Ba3Mn2O8 in R-3m, #166, ε_[0001] = +1.5%, uniaxial by WC (remark: doubtful) → hole mass (harmonic mean over directions) 2.454 m_e
PbSiN2 in P3m1, #156, +1% (0001) biaxial strain, out-of-plane dimension fixed by r2SCAN+rVV10 → hole mass (harmonic mean over directions) 0.482 m_e, energy relative to the unstrained cell 3.355 meV/atom, mean in-plane stress, positive in tension 3.461 GPa
Ba2SrTi3O9 in Cmmm, #65, ε_[001] = -2.25%, uniaxial by GGA-PBE (remark: doubtful) → hole mass (harmonic mean over directions) 1.199 m_e
ordered GeS0.5Se1.5 in C2, #5 by r²SCAN (remark: doubtful) → hole mass (harmonic mean over directions) 0.558 m_e
Zn5S3SeTe in R3m, #160 by DFT-LDA (remark: doubtful: the gap is so narrow that the bands may be inverted) → hole mass (harmonic mean over directions) 0.248 m_e
Sc2Se2Te, isolated sheet, +2.4% equibiaxial in-plane strain by DFT-LDA → hole mass (harmonic mean over directions) 0.182 m_e
LuTaO4 in Pmn21, #31 by GGA-PBE (remark: doubtful) → hole mass (harmonic mean over directions) 4.469 m_e
Ti3GeO8 in Pm, #6, ε_[010] = +1%, uniaxial by GGA-PBEsol → hole mass (harmonic mean over directions) 2.393 m_e, energy relative to the unstrained cell 0.425 meV/atom, uniaxial stress, positive in tension 1.124 GPa
HfSiC2 in P63mc, +1.6% biaxial strain in the (0001) plane by optB88-vdW → hole mass (harmonic mean over directions) 0.593 m_e
SnGe2SiO8 in P3, #143, at 10 gigapascals by GGA-PBEsol → hole mass (harmonic mean over directions) 1.566 m_e
CsAgCl2 in P-3m1, #164 by r²SCAN (remark: doubtful) → hole mass (harmonic mean over directions) 1.731 m_e
SnSO5 in Pnma, #62 by r²SCAN (remark: doubtful) → hole mass (harmonic mean over directions) 1.629 m_e
La4Y2O9 in R3, #146, biaxially strained by -1% in the (0001) plane by GGA-PBE → hole mass (harmonic mean over directions) 2.297 m_e
ScTaO4 in P-4m2, #115 by WC → hole mass (harmonic mean over directions) 1.143 m_e
SiO2 in Imma, #74, biaxially strained by -0.8% in the (100) plane by GGA-PBE (remark: doubtful) → hole mass (harmonic mean over directions) 1.911 m_e
W3MoSe4Te4 in Pm, #6, ε_[100] = +1.2%, uniaxial by DFT-LDA → hole mass (harmonic mean over directions) 1.175 m_e
SnHfO3 in R-3, #148 by optB88-vdW → hole mass (harmonic mean over directions) 0.608 m_e
CdZn3S2Te2 in Cmm2, +1.5% uniaxial strain along [001] by r²SCAN → hole mass (harmonic mean over directions) 0.287 m_e, energy relative to the unstrained cell 0.636 meV/atom, uniaxial stress, positive in tension 0.596 GPa
Ge2SSe, sheet, +2.4% biaxial strain in its plane by GGA-PBEsol → hole mass (harmonic mean over directions) 0.508 m_e
Sc2Se3 in Pnma, #62, biaxially strained by -2% in the (100) plane by revTPSS (remark: doubtful: the gap is so narrow that the bands may be inverted) → hole mass (harmonic mean over directions) 0.635 m_e
La2S2Te in I4/mmm, #139, at 2 gigapascals by PBE+D3 → hole mass (harmonic mean over directions) 0.343 m_e
BeZn2S2Se in P3m1 by GGA-PBE → hole mass (harmonic mean over directions) 0.366 m_e
In2SeS in Pmn21 by GGA-PBE → hole mass (harmonic mean over directions) 0.640 m_e
SrPbZrSnO6 in I-4, #82 by WC (remark: doubtful) → hole mass (harmonic mean over directions) 1.924 m_e
Mg2SnSiO6 in Cc, #9, at the lattice parameters of Mg2GeSiO6 by GGA-PBEsol (remark: doubtful) → hole mass (harmonic mean over directions) 2.463 m_e
brookite TiO2 by LAK → hole mass (harmonic mean over directions) 1.497 m_e; vs observed: TiO2 (anatase, I41/amd): hole mass = 0.8 m_e
β-Y2Si2O7 in C2/m, #12, biaxially strained by -0.8% in the (100) plane by GGA-PBE (remark: doubtful) → hole mass (harmonic mean over directions) 2.362 m_e
B3AlP4 in Cm, #8 by r2SCAN+D3(BJ) → hole mass (harmonic mean over directions) 0.326 m_e
NiV2O6 in C2/m, #12 by GGA-PBEsol (remark: doubtful) → hole mass (harmonic mean over directions) 3.219 m_e
anatase-type SnO2 in I41/amd, at 9 GPa by WC (remark: doubtful) → hole mass (harmonic mean over directions) 4.088 m_e
HfZrSi2O8 in I-4m2, #119, biaxially strained by +0.5% in the (110) plane by GGA-PBE → hole mass (harmonic mean over directions) 2.401 m_e, energy relative to the unstrained cell 0.475 meV/atom, mean in-plane stress, positive in tension 1.581 GPa
ScGa2AlO6 in Cm, #8, at 10 gigapascals by GLLB-SC (remark: doubtful) → hole mass (harmonic mean over directions) 1.231 m_e